Computed values

| Crystal | Space group | Case | Functional | Shortest distance between the two Te atoms [Å] |
|---|---|---|---|---|
| triclinic Mg$_{3}$Pb$_{12}$Te$_{2}$S$_{10}$Se$_{3}$ | #1 | long dopant–dopant distance | DFT-HSE06 | 7.742 |
| Hg6Zn3TeS5Se3 | P1 | middle pair | DFT-HSE06 | 4.437 |